Computed values

formula; system; theory; remark; Φn (P pointing away from the interface) [eV]; Φn (P pointing toward the interface) [eV]; hole SBH at the interface on the tail side of the polarization vector [eV]; p-type Schottky barrier with polarisation pointing towards the interface [eV]
Pca2_1 ZrO2(001) ferroelectric capacitor with Si-terminated CoSi2(001) electrodes under short-circuit boundary conditions; 8-cation-layer film, CaF2-type CoSi2 electrodes strained to the film's lattice, monodomain, sharp interfaces, polarization referenced to the cubic fluorite phase; PBEsol with a finer k-mesh on r²SCAN+rVV10 geometries; the same calculation in HSE06 missed its lab check; 1.14; 1.13; 2.67; 2.68
ferroelectric o-phase (Pca21) Hf0.5Zr0.5O2 (001) layer between two grounded Mo (110) contacts; t = 8 cation layers, ordered alloy, bcc Mo strained to film, monodomain, abrupt interfaces, P = 0 for cubic fluorite, +1/2 N per outermost cation at top interface, P down (away from top); PBEsol on r²SCAN+rVV10 geometries; the same calculation in HSE06 missed its lab check; 1.26; 1.27; 2.79; 2.78
a shorted capacitor of wurtzite Al0.67Sc0.33N (0001) between Ti-ended TiN(111) electrodes; 6 cation planes thick, ordered alloy with zigzag chains of the rarer cation, rock-salt TiN strained to fit the film, abrupt single-domain model; HSE06 band edges on the r²SCAN+rVV10 line-up; "this method missed its lab check; the electrode is strained by up to 5.6%; the film is so thin that its interfaces distort its middle"; 0.74; 2.12; 3.42; 2.04
a shorted capacitor of tetragonal (P4mm) BaTiO3 (001) between Ag(001) electrodes; 17 cation planes thick, ending in TiO2, fcc Ag strained to fit the film, abrupt single-domain model; TASK on r²SCAN+rVV10 geometries; "the same calculation in HSE06 missed its lab check; sensitive to the k-mesh; sensitive to spin; carriers spilled into the film in r2SCAN+rVV10, so barriers and fields reflect a pinned band edge, not the interface"; -0.16; -0.23; 2.76; 2.82